DFT results

compound; space group; case; functional; remark; result
Y3PSb2(100); I4/mmm, no. 139; 4.2 Å film; r²SCAN; -; "mean distance to the closest neighbouring atom 2.836 angstrom; slab thickness between the outermost nuclei 2.856 angstrom; closest atom–atom distance 2.677 angstrom"
CrCo5Ga4(110); P4/mmm, no. 123; 4.0 Å film; GGA-PBEsol; -; "mean distance to the closest neighbouring atom 2.392 angstrom; slab thickness between the outermost nuclei 2.695 angstrom; closest atom–atom distance 2.246 angstrom"
Ti5Sn; -; film with its surfaces parallel to the (100) planes, about 8 Å thick, with Hf for the outermost Ti; GGA-PBEsol; -; "mean distance to the closest neighbouring atom 2.844 angstrom; vertical distance between the top and bottom atoms 6.685 angstrom; nearest-neighbour distance from a substitution site to the rest of the slab 2.815 angstrom"
Y3MnAl3Ge2(10-10); P-62m, no. 189; 6.0 Å film; r²SCAN; not the ground state; "mean distance to the closest neighbouring atom 2.742 angstrom; slab thickness between the outermost nuclei 4.874 angstrom; closest atom–atom distance 2.674 angstrom"
MgI2; P3m1, no. 156; ultrathin sheet, 2 layers; HSE06+D3; -; "mean distance to the closest neighbouring atom 2.915 angstrom; vertical distance between the top and bottom atoms 10.34 angstrom; average layer-to-layer distance 7.027 angstrom"
FeNi4Al; C2/m; (100) surface, 11.4 Å film; GGA-PBEsol; -; "mean distance to the closest neighbouring atom 2.426 angstrom; slab thickness between the outermost nuclei 9.967 angstrom; closest atom–atom distance 2.380 angstrom"
L21 ScPd2Al(110); -; 11.1 Å film; r²SCAN; -; "mean distance to the closest neighbouring atom 2.678 angstrom; slab thickness between the outermost nuclei 9.178 angstrom; closest atom–atom distance 2.612 angstrom"
CaZrIr2(110); P4/mmm, no. 123; 11.4 Å film; r²SCAN; -; "mean distance to the closest neighbouring atom 2.795 angstrom; slab thickness between the outermost nuclei 9.875 angstrom; closest atom–atom distance 2.631 angstrom"
VAlO3; P21/m; (100) surface, 19.6 Å film; HSE; not the ground state; "mean distance to the closest neighbouring atom 1.834 angstrom; slab thickness between the outermost nuclei 18.78 angstrom; closest atom–atom distance 1.723 angstrom"
2H-YCuO2; P63/mmc; (11-20) surface, 3.5 Å film; HSE; -; "mean distance to the closest neighbouring atom 1.876 angstrom; slab thickness between the outermost nuclei 2.007 angstrom; closest atom–atom distance 1.798 angstrom"
InSnI3(110); C2/m, no. 12; 12.9 Å film; HSE; -; "mean distance to the closest neighbouring atom 3.019 angstrom; slab thickness between the outermost nuclei 11.96 angstrom; closest atom–atom distance 2.890 angstrom"
Na3AuO2(100); P42/mnm, no. 136; 9.7 Å film; HSE; -; "mean distance to the closest neighbouring atom 2.122 angstrom; slab thickness between the outermost nuclei 9.582 angstrom; closest atom–atom distance 1.965 angstrom"